formula; system; method; remark; result
monoclinic HfO₂; S_O, defect charge 0, O site with CN = 3, host d(O–Hf) = 2.04–2.14 Å; DFT-r2SCAN; -; "q_Bader(O) for one atom 2.9 Å from the defect center -1.30 e; ⟨q_Bader⟩ over 3 O atoms at 3.0 Å from the defect centre -1.35 e; q_Bader(Hf) for one atom 3.0 Å from the defect center 2.64 e; q_Bader(O) for one atom 3.1 Å from the defect center -1.29 e; q_Bader(Hf) for one atom 3.2 Å from the defect center 2.66 e; q_Bader(O) for one atom 3.3 Å from the defect center -1.30 e"
reaction cyclo[C(CH2CH3)CH2CH2CHCH]* → EtCpH* + H* on Ru(0001); EtCpH: 1-ethylcyclopentadiene; optB88-vdW//rev-vdW-DF2; not checked against measurements; reaction energy with each species adsorbed separately -0.34 eV
L12 Ir₃Zr; monocrystalline with (001) top facet, current flow in the plane of that facet and normal to [100], zero surface specularity; r2SCAN + a Boltzmann size-effect model; "not checked against measurements; its bulk resistivity comes from a calculation that missed its lab check"; "ρ(295 K) of a square wire, w = h = 5 nm 26.6 μΩ·cm; ρ(295 K) of a square wire, w = h = 10 nm 17.9 μΩ·cm; ρ(295 K) of a square wire, w = h = 20 nm 13.4 μΩ·cm"
amorphous InGaZnO4 of low density (5.53 g/cm³); "Zn atom (bonded to 4 O; 3.42 Å from the defect) at interstitial H (charge +1; as a hydroxyl; nearest metals Zn at 2.6 Å, In at 2.7 Å, In at 2.8 Å, Ga at 3.2 Å and Ga at 3.2 Å)"; DFT-r2SCAN; "not checked against measurements; a learned potential made the glass; includes a lasting rearrangement of the glass; without the cell's charged background, about 0.2 eV higher per unit of positive charge; with the core hole its sign may differ"; "initial-state chemical shift of the Zn 1s binding energy from its mean in the defect-free film 0.68 eV; initial-state ΔBE(Zn 1s) vs. the same atom without the defect 0.45 eV"